[PET-OMat-S (machine-learned potential)] InGa4N2Sb3 (space group R3m, #160): c11 = 52.09 GPa, c12 = 57.66 GPa, c13 = 38.00 GPa, c33 = 106.3 GPa, c44 = 19.59 GPa
[MACE-MPA-0 (machine-learned potential)] InB2N2P (space group P3m1, #156): c11 = -113.5 GPa, c12 = 484.8 GPa, c13 = 63.94 GPa, c33 = 304.9 GPa, c44 = 30.15 GPa
[DFT (PBE)] Al3NSb2 (space group I-4m2, #119) (remark: doubtful: the cell is unstable against strain in DFT): c11 = 62.71 GPa, c12 = 96.23 GPa, c13 = 54.98 GPa, c33 = 74.87 GPa, c44 = 30.54 GPa
[DFT-LDA] ilmenite-type silver antimonate (remark: doubtful: the cell is unstable against strain in DFT): c11 = 215.2 GPa, c12 = 125.6 GPa, c13 = 84.19 GPa, c33 = 102.6 GPa, c44 = -8.29 GPa
[DFT (r2SCAN)] Ca2H3PO6 (space group P-62m, #189) (remark: doubtful: the cell is unstable against strain in DFT): c11 = 119.9 GPa, c12 = 64.78 GPa, c13 = 34.39 GPa, c33 = 119.2 GPa, c44 = -34.46 GPa
[DFT (PBEsol)] Mo3Ag (space group Pm-3m, #221): c11 = 303.9 GPa, c12 = 214.8 GPa, c44 = 162.1 GPa, ν_VRH = 0.325, polycrystalline longitudinal elastic wave velocity v_l = 5.917 km s⁻¹, polycrystalline shear wave velocity = 3.014 km s⁻¹
[PET-OMAD-S (machine-learned potential)] beta-tin nitride: c11 = 152.2 GPa, c12 = 108.5 GPa, c13 = 68.72 GPa, c33 = 238.1 GPa, c44 = -14.94 GPa
[PET-OMat-S (machine-learned potential)] Li2PdAu (space group Fm-3m, #225): c11 = 65.84 GPa, c12 = 67.98 GPa, c44 = 43.22 GPa
[PET-OMAD-S (machine-learned potential)] LiMgO2 (space group P4/mmm, #123), at 10 GPa: c11 = 392.9 GPa, c12 = 123.9 GPa, c13 = 35.05 GPa, c33 = 124.6 GPa, c44 = -45.22 GPa
[MACE-MPA-0 (machine-learned potential)] Nb (space group Im-3m): c11 = 233.4 GPa, c12 = 120.2 GPa, c44 = -16.70 GPa [experimental value: C11 245.6 GPa (single crystal, 300 K), C12 135 GPa (bcc), C44 28.4 GPa (single crystal, 298 K)]
[MACE-MPA-0 (machine-learned potential)] PbZnS2 (space group R-3m, #166): c11 = 75.26 GPa, c12 = 72.91 GPa, c13 = 51.75 GPa, c33 = 119.5 GPa, c44 = 24.90 GPa
[PET-OMAD-S (machine-learned potential)] LiRhPdBi (space group F-43m): c11 = 87.92 GPa, c12 = 130.1 GPa, c44 = 48.00 GPa
[PET-OMat-S (machine-learned potential)] Ru3O4 (space group Fd-3m, #227): c11 = 119.7 GPa, c12 = 233.1 GPa, c44 = 1.20 GPa
[PET-MAD-S 1.6 (machine-learned potential)] Ga2S2Te (space group I4/mmm, #139): c11 = -14.42 GPa, c12 = 167.2 GPa, c13 = 65.17 GPa, c33 = 94.27 GPa, c44 = -2.33 GPa
[SevenNet-l3i5 (machine-learned potential)] CdMg2Bi2 (space group P-3m1): c11 = 28.36 GPa, c12 = 41.46 GPa, c13 = 29.90 GPa, c33 = 55.06 GPa, c44 = -8.51 GPa
[MACE-MPA-0 (machine-learned potential)] CoRuCu4 (space group R-3m): c11 = 57.56 GPa, c12 = 104.2 GPa, c13 = 97.87 GPa, c33 = 140.8 GPa, c44 = 42.51 GPa
[MACE-MPA-0 (machine-learned potential)] Ga2ZnSnO6 (space group P-6m2): c11 = 2.91 GPa, c12 = 400.8 GPa, c13 = 88.15 GPa, c33 = 153.6 GPa, c44 = 31.14 GPa
[DFT (r2SCAN)] rhombohedral double perovskite Ba2BiTaO6 (remark: doubtful: the cell is unstable against strain in DFT): c11 = 111.4 GPa, c12 = 218.8 GPa, c13 = 95.37 GPa, c33 = 191.1 GPa, c44 = -53.06 GPa
[rev-vdW-DF2] δ-titanium hydride (remark: doubtful: the cell is unstable against strain in DFT): c11 = 131.5 GPa, c12 = 157.9 GPa, c44 = -9.56 GPa
[DFT (PBE)] K5LiSe3 (space group P-62m, #189) (remark: doubtful: the cell is unstable against strain in DFT): c11 = 25.73 GPa, c12 = 21.71 GPa, c13 = 0.84 GPa, c33 = 24.08 GPa, c44 = -7.27 GPa
[PET-MAD-S 1.6 (machine-learned potential)] VWO4 (space group I-4m2): c11 = 566.7 GPa, c12 = 157.6 GPa, c13 = 43.39 GPa, c33 = 309.9 GPa, c44 = -22.93 GPa
[PET-OMat-S (machine-learned potential)] AuBiS2 (space group P3m1, #156): c11 = 43.94 GPa, c12 = 73.02 GPa, c13 = 19.36 GPa, c33 = 28.74 GPa, c44 = -0.04 GPa
[PET-OMAD-S (machine-learned potential)] ZrTaW2N4 (space group R-3m): c11 = 383.6 GPa, c12 = 293.1 GPa, c13 = 271.6 GPa, c33 = 417.0 GPa, c44 = 197.8 GPa
[PET-OMAD-S (machine-learned potential)] NaAu4Sb2 (space group R-3m): c11 = 102.5 GPa, c12 = 75.01 GPa, c13 = 28.71 GPa, c33 = 29.77 GPa, c44 = 5.96 GPa
[PET-MAD-S 1.6 (machine-learned potential)] Pt4GePb (space group P-6m2, #187): c11 = 164.9 GPa, c12 = 242.2 GPa, c13 = 113.1 GPa, c33 = 236.8 GPa, c44 = 7.86 GPa
[MACE-MPA-0 (machine-learned potential)] Zn3CTe (space group P3m1): c11 = 49.80 GPa, c12 = 65.91 GPa, c13 = 31.00 GPa, c33 = 94.31 GPa, c44 = -75.03 GPa
[DFT (PBE)] ZrSi5C6 (space group P3m1) (remark: doubtful: the cell is unstable against strain in DFT): c11 = 391.0 GPa, c12 = 104.0 GPa, c13 = 63.85 GPa, c33 = 472.4 GPa, c44 = -2305 GPa
[PET-OMat-S (machine-learned potential)] Sn3TlN (space group Pm-3m, #221) (remark: doubtful: the cell is unstable against strain in DFT): c11 = 68.20 GPa, c12 = 49.81 GPa, c44 = -0.69 GPa
[SevenNet-0 (machine-learned potential)] Mn6PbGaC2 (space group P4/mmm, #123): c11 = 179.4 GPa, c12 = 79.01 GPa, c13 = 84.29 GPa, c33 = 212.5 GPa, c44 = -15.53 GPa
[PET-OMat-S (machine-learned potential)] Na4Cd2CS2 (space group P4/mmm, #123) (remark: doubtful: the cell is unstable against strain in DFT): c11 = 57.04 GPa, c12 = 34.38 GPa, c13 = 7.85 GPa, c33 = 36.24 GPa, c44 = 10.68 GPa
[rev-vdW-DF2] ruthenium (space group Im-3m, #229) (remark: doubtful: the cell is unstable against strain in DFT): c11 = 59.63 GPa, c12 = 419.8 GPa, c44 = 183.6 GPa
[MACE-MPA-0 (machine-learned potential)] NaAu3Se2 (space group P-3m1, #164): c11 = 19.29 GPa, c12 = 23.33 GPa, c13 = 12.89 GPa, c33 = 18.38 GPa, c44 = 8.35 GPa